DFT results

Task: estimate the r²SCAN result for BaCu2Se2 (Pnma).
Answer: B0 63 GPa

Q: What does Boltzmann equation in r2SCAN+rVV10, with Te's mass set to 32 give for LaSc3Te6 (P2_1/m, No. 11) (temperature: 300, mass of: Te, mass: 32.0)?
A: The off-diagonal share of the phonon thermal conductivity at 300 K from r2SCAN Boltzmann transport with one atomic species assigned a different mass is 9.77 %, the r2SCAN BTE 4ph share of heat-carrying phonon scattering at T = 300 K with mass substitution on one element is 5.3 %, the mean free path above which phonons carry half of the heat at 300 K (Boltzmann transport equation, r²SCAN, altered mass for one element) is 28.4 nm, the κL along a at 300 K (BTE, r2SCAN, one element's mass modified) is 1.32 W/(m K), the b-axis lattice thermal conductivity at 300 K (BTE, r2SCAN) with the atomic mass of one element changed is 3.20 W/(m K) and the c-axis lattice thermal conductivity at 300 K from the Boltzmann transport equation in r2SCAN with the atomic mass of one element altered is 2.04 W/(m K).

Q: What does isotropic Eliashberg theory in r2SCAN give for Y8As3S4 (C2/m)?
A: The isotropic Migdal–Eliashberg critical temperature is 0.0 K.

Task: estimate the r²SCAN result for MgPt3Ga3 (R-3, No. 148).
Answer: phonon-limited resistivity at 300 K along the most conductive direction (r2SCAN) 25.29 μΩ-cm

Q: What does Boltzmann equation in r2SCAN+rVV10 give for Ca4Te3S (P4/mmm, No. 123)?
A: The mean relative spectral width of the phonon modes at 300 K from Boltzmann transport theory at the r²SCAN level is 13.78 %.

Task: estimate the r2SCAN+rVV10 result for the (001) surface of KIr2Sb2 (I4/mmm).
Answer: work function Φ 1.4 eV

Q: What does Boltzmann equation in r2SCAN+U give for Cr2GeTeO8 (Cmmm)?
A: The wave-like tunneling fraction of the lattice thermal conductivity at 300 K from the Boltzmann transport equation with r2SCAN+U is 1.00 % and the r2SCAN+U BTE mode-averaged phonon linewidth normalized by frequency at 300 K is 0.70 %.

Task: estimate the HSE06 result for KAlMo2O8 (P-3m1).
Answer: magnetic moment per atom 0.0 μB/atom